Computed values

hybrid DFT (HSE06) gives the (1 0 1) surface plane of tetragonal Mg2Pt intermetallic (I4/mcm, no. 140) (14.7 Å film) (remark: doubtful: it includes the strain energy of another functional's geometry) a surface formation energy of 1.20 J m-2. DFT (r2SCAN) gives the (1 0 0) surface plane of tetragonal VCr2Mn intermetallic (I4/mmm, no. 139) (10.0 Å film) (remark: doubtful: it includes the strain energy of another functional's geometry) a surface formation energy of 3.39 J m-2.